First-principles data

Co₃CuNi₄ (space group P4mm) was studied in SevenNet-l3i5 (machine-learned potential), where its Voigt–Reuss–Hill shear modulus equals 79.81 GPa, its aggregate Young's modulus Y (VRH) equals 208.1 GPa, its C11 equals 320.6 GPa, its C12 equals 65.57 GPa, its C13 equals 143.5 GPa and its C33 equals 242.5 GPa.
A neutral O vacancy defect (site 2 of 2) in NiO₆Pb₂Pt (space group R3) (supercell size: 40 atoms) was studied in DFT-HSE06 (remark: not the ground state), where its density of states within about 0.4 eV of the Fermi energy equals 0.049 states/eV per atom, its spin polarization near the Fermi level equals -21.53 %, its total spin magnetic moment of the cell equals 8 Bohr magnetons and its largest on-site spin moment equals 1.735 Bohr magnetons.
Within DFT (LDA), a Ge₃Sn(1 0 0) slab (space group C2) (16.7-Å-thick slab passivated with hydrogen) is found to have an ionization energy of 4.3 eV.
Within DFT-HSE06, a neutral F vacancy defect in Cl₂Cs₂F₄Hf (space group C2/m) (supercell size: 36 atoms) is found to have an avg. 1NN radial relaxation around the defect (+ outward, − inward) of 0.223 angstrom and a max. displacement of host atoms of 0.475 angstrom.
Within r2SCAN+rVV10, a HfNi₂Ti(112̄0) slab (space group R3̄m) (thickness t = 4.1 Å) is found to have a density of states within about 0.2 eV of the Fermi energy of 1.024 states/eV per atom.
Within DFT (LDA), a (100) film of SrScIn (about 7 Å thick (on the ordered crystal's own axes), with Mg for the outermost In) is found to have an E_vac − E_F of 3.1 eV.
S₅TeW₃ (space group Cm) was studied in LC-ωPBE, where its calculated band-gap energy equals 5.5 eV.
Within DFT-r2SCAN, a neutral Ge vacancy defect in C₂Cr₄GeIn (space group P6̄m2) (32-atom cell, μ_i = μ_i(pure element)) (remark: doubtful) is found to have an E_form of -0.7 eV.
A Ge-for-Si substitution in Pd₅SiSn (space group P4/mmm) (1-in-4 replacement) was studied in r2SCAN+SOC (remark: doubtful: it includes the strain energy of another functional's geometry), where its energy of substitution equals 0.7 eV.
Within DFT-PBEsol, a F-for-N substitution (site 1 of 2) in ditantalum nitride (space group P3̄1m) (1-in-9 replacement) is found to have a density of states within about 0.4 eV of the Fermi energy of 0.476 states/eV per atom.
Within HSEsol, the (010) surface of Pd2B (space group Pnnm) (7.6 Å film) (remark: doubtful: it includes the strain energy of another functional's geometry) is found to have a surface energy per unit area of 1.8 J/m².
an AgS₂Y(1 0 0) slab (space group P2/m) (thickness t = 6.5 Å) was studied in N12, where its conduction band minimum below the vacuum level equals 2.7 eV.
Ru3Pt4NiAl4 (space group Cm) was studied in optB88-vdW, where its density of states within about 0.4 eV of the Fermi energy equals 0.751 states/eV per atom.
a Cl₅NiRb₂(1 0 0) slab (space group I4mm) (thickness t = 7.0 Å) was studied in vdW-DF2, where its ionization energy equals 6.7 eV.
Within DFT-r2SCAN, a Sn-for-Al substitution (10-fold site) in Al₃Zr₂ (space group Fdd2) (1-in-18 replacement) is found to have a density of states within about 0.4 eV of the Fermi energy of 0.482 states/eV per atom.
Cd7ZnO8 (space group P4/mmm) was studied in DFT-PBEsol (remark: doubtful: the average over energy may be far from the value at the Fermi level itself, and can even change the other way), where its density of states within about 0.4 eV of the Fermi energy equals 0.205 states/eV per atom.
Within WC, a Ca₂CuNi(112̄0) slab (space group R3m) (thickness t = 6.1 Å) is found to have an E_vac − E_F of 2.7 eV.
Ag₂AlGaPt₂ (space group Pm) was studied in DFT-r2SCAN, where its density equals 12.40 g/cc, its average nearest-neighbor distance equals 2.608 angstrom, its lattice parameter a equals 7.012 angstrom, its length of lattice vector b equals 2.843 angstrom, its c equals 9.440 angstrom and its angle between the a and c axes of the conventional cell equals 90.36 °.
La substituting for Ba in Ba2EuSbO6 (space group Fm-3m) (1 in 8) was studied in DFT-r2SCAN, where its density of states within about 0.4 eV of the Fermi energy equals 0.346 states/eV per atom, its spin polarization near the Fermi level equals 100 %, its total spin magnetic moment of the cell equals 25 Bohr magnetons and its largest on-site spin moment equals 6.172 Bohr magnetons.
Within r2SCAN+SOC, an InPd₃(1 0 0) slab (space group Pmmn) (thickness t = 4.6 Å) is found to have an E_vac − E_F of 4.8 eV.
Within DFT-r2SCAN, FeZn₂ (space group I4₁/amd) is found to have a C13 of 111.2 GPa, a C33 of 147.6 GPa, a C44 of 90.59 GPa, a largest on-site spin moment of 2.840 Bohr magnetons, a Poisson's ratio (Hill) of 0.313 and a longitudinal sound speed in the polycrystalline material of 4.912 km s⁻¹.
Within DFT-HSE06, the (110) surface of Sc2RhZn (space group Fm-3m) (11.5 Å film) is found to have an E_vac − E_F of 3.7 eV.
A Ta-for-Y substitution in Ge₃InPd₄Y₂ (space group C222) (1-in-6 replacement) was studied in DFT-r2SCAN, where its mean distance between the dopant and its 16 nearest neighbours equals 3.151 angstrom and its relative change in mean atomic volume equals -1.650 %.
Within r2SCAN+SOC, an AsCuSr(112̄0) slab (space group P6₃/mmc) (thickness t = 6.3 Å) (remark: doubtful: it includes the strain energy of another functional's geometry) is found to have a surface energy per unit area of 1.0 J/m².